Computed values

* CdBr2 in R-3m, sheet, 2 layers: MVS electron effective mass 0.36 electron masses